amorphous Si3N4 surface with 4.3 NH2 nm⁻² and 4.3 NH nm⁻², reaction N-H* + B2H6 → N-B2H5* + H2, 1.16 nm² cell by ωB97M-V//r2SCAN+rVV10 (remark: not checked against measurements; its edge-sharing tetrahedra may be unusually reactive; one patch of a glass that a learned potential made; other bonds change too; the slab has a lower form) -> reaction energy (from the separated reactants to the adsorbed products) -0.76 eV, reaction energy (from the separated reactants to the separated products) -0.68 eV, desorption energy of the gaseous product 0.08 eV
isolated slab with 5 metal-atom layers built from bulk ferroelectric Pca21 ZrO2 in the (111) orientation, polar axis c, at -1.5% biaxial strain, with 1 × (OH⁻ added on the positive face and H⁺ added on the negative face) per 44 Å² cell by r2SCAN+rVV10 (remark: not checked against measurements) -> effective coordination number in cation layer 1 (counted from the polarization's positive face) 6.1, effective coordination number in cation layer 2 (counted from the polarization's positive face) 6.7, effective coordination number in cation layer 3 (counted from the polarization's positive face) 6.8, effective coordination number in cation layer 4 (counted from the polarization's positive face) 6.8, effective coordination number in cation layer 5 (counted from the polarization's positive face) 5.9
gas-phase reaction InH2(OMe) → InH + MeOH by transition-state theory on CCSD(T)//PBE0-D3(BJ) (remark: not checked against measurements) -> log10 of the high-pressure rate constant in s⁻¹ (200 °C) -6.1, log10 of the high-pressure rate constant in s⁻¹ (300 °C) -2.7, log10 of the high-pressure rate constant in s⁻¹ (400 °C) -0.3
the reaction cyclo[CCH2CH2CCHCH2CH2CH]* + O* → cyclo[CCCH2CH2CCHCH2CH2]* + OH* on Ir(211) by rev-vdW-DF2 (remark: a much lower path may exist) -> C-H distance in the transition state (breaking bond) 1.35 Å, H-O distance in the transition state (forming bond) 1.31 Å, magnitude of the transition state's imaginary frequency (rigid slab) 1318 cm-1, net Bader charge on the adsorbate in the transition state -1.03 e, zero-point correction to the forward barrier -0.16 eV
decomposition of surface-bound CH3CH2CH3 to surface-bound CH3CH2CH2 and hydrogen adatom on Mo(110) by rev-vdW-DF2 -> C-H distance in the transition state (breaking bond) 1.43 Å, magnitude of the transition state's imaginary frequency (rigid slab) 1087 cm-1, net Bader charge on the adsorbate in the transition state -0.37 e, zero-point correction to the forward barrier -0.17 eV
the reaction CH3C(C)CH* → CH3CC* + CH* on Al-terminated Al3Ti(110) by RPBE//rev-vdW-DF2 (remark: not checked against measurements) -> reaction energy (each species adsorbed separately) 0.91 eV
monoclinic HfO2 (space group P2_1/c), Ni_i, charge +3, spin 1/2, about C1 symmetry, nucleus: Ni with 4 O at 1.83 Å and 2 Hf at 2.56 to 2.61 Å, part of the defect and with the most spin by HSE (remark: transition-metal guests' couplings missed their lab check; much of the isotropic part may be the PAW potential's error; the orbital term is left out, and may be large) -> principal ⁶¹Ni hyperfine value (smallest in size) -38.8 MHz, principal ⁶¹Ni hyperfine value (middle in size) -57.5 MHz, principal ⁶¹Ni hyperfine value (largest in size) -251 MHz, core-polarization part of the isotropic ⁶¹Ni hyperfine coupling 91.4 MHz
one extra Cu atom in amorphous SiC:H containing 42% H, Fermi level at mid-gap by r2SCAN+rVV10 on r2SCAN geometries (remark: not checked against measurements; the glass is a bond-switching model; no lower charge was tried) -> most stable charge state -1 e
neodymium-doped TiO2 anatase (2 Nd in place of titanium and 1 vacant oxygen site in 12 formula units), lowest arrangement found, stress-free, space group P1 by LDA (remark: not checked against measurements; the anatase cell is partly reconstructed; 4f levels left out) -> computed band gap 2.88 eV
hydrogenated amorphous silicon carbide (SiC:H) with 42% H (modelled as Si40C44H60), reaction Si-H + NH3 → Si-NH2 + H2 of one molecule with one Si-H bond, at one 1.5 Å bond picked for a low product, with the attacked Si bonded to 1 H and 3 C, and the leaving H to 1 Si by transition-state theory on r2SCAN+rVV10 (remark: not checked against measurements; the glass is a bond-switching model; other bonds change too; includes the molecule's move from another atom, where it may react more easily; no tunnelling or back reaction) -> log10 of the prefactor in s⁻¹ (including the zero-point term, 25 °C) 15.3, log10 of the rate constant in s⁻¹ (once the molecule is beside the bond, 400 °C) 5.5, log10 of the prefactor in s⁻¹ (including the zero-point term, 400 °C) 14.0, log10 of the rate constant in s⁻¹ (once the molecule is beside the bond, 900 °C) 8.8, log10 of the prefactor in s⁻¹ (including the zero-point term, 900 °C) 13.7
polar orthorhombic (Pca21) ZrO2 with Ti on 6.25% of the cation sites, (001) film at +3% biaxial strain, one quasi-random Zr30Ti2O64 cell, single domain, axis 1 the long one and 3 along the polarization as counted from fluorite by GGA-PBEsol (remark: not checked against measurements) -> elastic constant C11 133 GPa, elastic constant C22 308 GPa, elastic constant C33 314 GPa, elastic constant C23 99 GPa, elastic constant C13 43 GPa, elastic constant C12 17 GPa
isolated system of one neutral sulfur atom and one neutral nickel atom, lowest electronic state found, relative to the separate atoms by scalar-relativistic Hartree-Fock (remark: not checked against measurements) -> interaction energy (1.1 Å apart) 37.71 eV, interaction energy (1.2 Å apart) 24.94 eV, interaction energy (1.3 Å apart) 16.32 eV, interaction energy (1.4 Å apart) 10.54 eV, interaction energy (1.5 Å apart) 6.601 eV, interaction energy (1.6 Å apart) 3.934 eV